Simulation summary

tetragonal AgZr (P4/mmm, tetragonal)
functional: r²SCAN
D(E) averaged from about 0.2 eV below to about 0.2 eV above EF: 0.974 states/eV per atom
Fermi velocity averaged over the Fermi surface: 5.286 10⁵ m/s
Hill shear modulus: 26.44 GPa
Young's modulus (Voigt–Reuss–Hill average): 73.30 GPa
ΔE relative to P4/nmm: 131.2 meV per atom
VRH Poisson's ratio: 0.386

rhombohedral Ir₃O₈Ru (R3̄, rhombohedral), -2.4% biaxial (0001) strain at constant perpendicular cell length
functional: SCAN
remark: doubtful
D(E) averaged from about 0.4 eV below to about 0.4 eV above EF: 0.560 states/eV per atom

orthorhombic CrMoN₃Nb (Imm2, orthorhombic)
functional: GGA-PBEsol
magnetic moment: 0.4 μB per atom

trigonal AlIn₂Sb₃ (P3m1, trigonal), -2% [112̄0] uniaxial strain
functional: PET-MAD-S 1.6 (machine-learned potential)
energy relative to the unstrained structure: 2.480 meV per atom
uniaxial stress σ (positive in tension): -1.196 GPa